DFT results

PBE predicts that Ge2AsS2 (R3m, No. 160) has a formation energy of -0.17 eV per atom.
r²SCAN gives Rh a formation energy of 0.00 eV per atom.